{"formula": "scission of surface-bound Mo(C₆H₆)₂ into surface-bound Mo(C₆H₆) and C₆H₆ on Mo(110) predosed with O to 4.6 atoms/nm²", "case": "surface cell area 1.75 nm²", "xc": "optB88-vdW//rev-vdW-DF2", "remark": "the same calculation in rev-vdW-DF2 missed its lab check on clean surfaces' barriers; the path may rise further; only an estimate, as no saddle converged", "forward barrier Ea,fwd, referenced to the adsorbed reactant [eV]": 0.76}
{"formula": "reaction Co(iPr-amd)2* → Co(CH3CH(CH2)NC(CH3)NCH(CH3)CH3)(iPr-amd)* + H* on Co/Si-terminated CoSi(100) precovered with 20.5 Co per nm²", "case": "1.56 nm² cell, iPr-amd: N,N'-diisopropylacetamidinate", "xc": "RPBE//rev-vdW-DF2", "remark": "may include the slab's own magnetism; may be bound too weakly, as this method favours another spin", "forward barrier Ea,fwd, referenced to the adsorbed reactant [eV]": 0.84, "ETS relative to the gas-phase reactant [eV]": 0.35}
{"formula": "the reaction Ta(NH3)Cp(CO)4* → Ta(NH3)Cp(CO)3* + CO* on N-terminated ε-TaN(10-11)", "xc": "RPBE//rev-vdW-DF2", "forward barrier Ea,fwd, referenced to the adsorbed reactant [eV]": 0.17}
{"formula": "NH₂* → NH* + H* on the Si-terminated Mo₅Si₃(110) surface", "xc": "RPBE//rev-vdW-DF2", "forward barrier Ea,fwd, referenced to the adsorbed reactant [eV]": 1.48}